Computed values

| Crystal | Symmetry | System | Theory | Remark | Stored energy of the relaxed damage [eV] |
|---|---|---|---|---|---|
| aluminium arsenide (AlAs) | F-43m, #216 | Al primary knock-on atom (PKA), bonded to 4 As, 144-atom cell at 0 K, kicked about 3° off [110], 38° from pointing at a bonded neighbour, on a line that passes 0.2 Å from the Al atom 4.0 Å ahead, one trajectory after a recoil of 11.9 eV | HSE06 on r2SCAN geometries | not checked against measurements | 5.48 |